Calculations on CuBe2GaTe4 (I-4) with HSE06+D3 yield a magnetization M of 0.00 μB per atom.